{"formula": "Cl6 Co1 Ir1", "case": "sheet", "xc": "HSE03", "computed direct gap Eg,dir [eV]": 2.214}
{"formula": "tetragonal ordered Ge2.5Si0.5N4", "sg": "I-4, No. 82", "xc": "DFT (PBE)", "computed direct gap Eg,dir [eV]": 2.370}
{"formula": "cubic GeTe", "xc": "HSE06 hybrid DFT", "remark": "doubtful: the step to a band edge, which was taken from another method's bands, may not hold here", "computed direct gap Eg,dir [eV]": 0.526}
{"formula": "AlBN2", "sg": "P3m1", "case": "at 4 GPa", "xc": "AM05", "computed direct gap Eg,dir [eV]": 5.202}